When ScZnInO₄ (R3m, No. 160) is calculated with PBEsol, the calculated largest gap near EF is 1.771 eV and the calculated energy separation between the highest filled and lowest empty states is 1.771 eV.